{"formula": "FeGeO3 clinopyroxene", "case": "(001) surface plane, 7.5 Å film", "xc": "r2SCAN+rVV10", "remark": "doubtful: the run may have ended in a false, metastable or unconverged electronic or spin state", "average DOS within approximately ±0.2 eV of the Fermi level [states/eV per atom]": 0.213, "spin polarization near the Fermi level [%]": -90.31}